Calculated properties

1. gas-phase proton-transfer reaction AlF2I + HI → AlFI2 + HF: ωB97X-D3(BJ) Al-I distance (new bond, first product) 2.42 Å, Mayer bond order of the new Al-I bond in the first product 1.28, Hirshfeld atomic charge of aluminum in product 1 0.50 e, r(H–F) for the bond formed in the second product 0.93 Å, Mayer's bond order for the new hydrogen-fluorine bond in the second-listed product 0.97